First-principles data

CH3-functionalized a-SiO2 with 4.1 Si-CH3 sites per nm², surface C atom (bonded to 3 H, and to C of the adsorbate; 1.8 Å below the adsorbate-free surface's top heavy atom) beside reacted benzaldehyde (turned into C8H9O (with CH3 from the slab, on Si)), coverage 0.69 × 10¹⁴ cm⁻²
functional: PBEsol ΔSCF on r2SCAN+rVV10 geometries
remark: its lab check passed, but had no case like this; one small patch, and a learned potential made the glass; other products may be lower
core-level C 1s binding energy (from the vacuum level of the adsorbate-free surface, calibrated to one measured line): 289.10 eV